Calculated properties

[HSE] Ru8GeSi7 (No. 123): elastic stiffness coefficient c33 = 562.7 GPa, elastic stiffness coefficient c44 = 69.32 GPa, Poisson's ratio ν_H in the Hill approximation = 0.333
[optPBE-vdW] Ba3SnN (No. 194), V_N^×, 30-atom cell: electronic DOS in a window of about ±0.4 eV centered on the Fermi energy = 0.756 states/eV per atom
[GGA-PBEsol] V2Mo2Si7Ge (Cm): longitudinal wave velocity of the polycrystalline aggregate = 8.247 km/s, v_t (polycrystal) = 5.113 km/s, Debye temperature from elastic constants = 711.8 K
[PET-OMat-S+D3(BJ) (machine-learned potential)] Sr2LaTaO6 (No. 14), Sc_La, 1 in 4: substitution energy E_sub = -0.46 eV
[HSE] NbAsO5 (niobium oxide arsenate) (No. 85), (100) facet, 6.6 Å film: surface energy per unit area = 0.95 J/m^2
[HSE] V6GeSb (No. 200), Zn_Ge, 1 in 4: substitution energy E_sub = 2.45 eV
[HSE] Na2Li2SnO4 (P-1): median energy of optical transitions = 10.52 eV
[LDA] Sr2CuWO6 (strontium copper tungstate) (No. 87), (100) facet, 5.4 Å film: electronic DOS in a window of about ±0.2 eV centered on the Fermi energy = 0.419 states/eV per atom, spin polarization around the Fermi energy = -72.01 %, maximum local spin moment = 0.441 Bohr magnetons
[GGA-PBEsol] Zr4C2N (No. 65): cell volume per atom = 14.2 Å3/atom
[LDA] Zr5In3 (No. 193), O_i^×, 32-atom cell, In-rich (remark: doubtful: it includes the strain energy of another functional's geometry): defect formation energy = -6.56 eV
[HSE] Ni3Al8 (No. 12) (remark: doubtful: it relaxed to a cell whose proportions differ from the given one's by over 8%): electronic DOS in a window of about ±0.4 eV centered on the Fermi energy = 0.241 states/eV per atom
[r²SCAN] RaAs3 (No. 12), Rb_Ra, 1 in 8: lattice constant a = 10.49 angstrom, lattice parameter b = 7.847 angstrom, cell parameter along the c axis = 6.299 angstrom, mean dopant–neighbour distance over the 10 closest atoms = 3.625 angstrom, volumetric strain based on volume per atom = 0.022 %
[r²SCAN+SOC] Nb6Mo5Ge (C2/m), neutral Ge-on-Mo antisite (site 2 of 3), 24-atom cell: electronic DOS in a window of about ±0.4 eV centered on the Fermi energy = 0.558 states/eV per atom
[r²SCAN] 6H-barium ruthenate (No. 194), P_O (site 2 of 2), 1 in 18: electronic DOS in a window of about ±0.4 eV centered on the Fermi energy = 0.594 states/eV per atom
[SevenNet-l3i5 (machine-learned potential)] TeAs2 (P-3m1), neutral Te vacancy (6-fold site), 63-atom cell, Te-rich (remark: doubtful: it includes the strain energy of another functional's geometry): defect formation energy = 0.55 eV
[LDA] Y4Ni6TlInGe8 (No. 121): electronic DOS in a window of about ±0.4 eV centered on the Fermi energy = 0.390 states/eV per atom
[r²SCAN+D3(BJ)-ATM] KAt (potassium astatide) (No. 225): cell volume per atom = 46.9 Å3/atom
[r²SCAN] BaSr2Fe2O6 (I4/mmm), (101) surface, 11.3 Å film (remark: not the ground state): magnetization M = 0.88 Bohr magnetons per atom
[SevenNet-l3i5 (machine-learned potential)] Ir3CoSi2 (No. 26): cell volume per atom = 13.2 Å3/atom
[r²SCAN] TaSi2 (tantalum disilicide) (No. 153): electronic DOS in a window of about ±0.4 eV centered on the Fermi energy = 0.282 states/eV per atom
[r²SCAN] SrPd2Bi2 (P-1), neutral Sr vacancy, 30-atom cell: electronic DOS in a window of about ±0.4 eV centered on the Fermi energy = 0.474 states/eV per atom
[r²SCAN] MnIr7 (No. 139), vanadium replacing Mn, 1 in 4: substitution energy E_sub = -1.19 eV
[PET-MAD-S 1.6+D3(BJ) (machine-learned potential)] Sn2Si3GeSe12 (No. 1): isotropic shear modulus μ (Hill approximation) = 15.66 GPa, Young's modulus (Voigt–Reuss–Hill average) = 38.90 GPa, maximum zone-centre phonon frequency ω_max of the modelled cell = 458.2 cm⁻¹, energy of mixing ΔE_mix (reference states: SnGe2Se6 and SnSi2Se6, both in space group C2/c) = -0.385 meV atom⁻¹, Poisson's ratio ν_H in the Hill approximation = 0.242, longitudinal wave velocity of the polycrystalline aggregate = 3.173 km/s
[GGA-PBEsol] TaNb4Se2S2 (No. 12) (remark: without LO-TO splitting): highest phonon wavenumber at q = 0 (without LO–TO splitting) = 362 cm⁻¹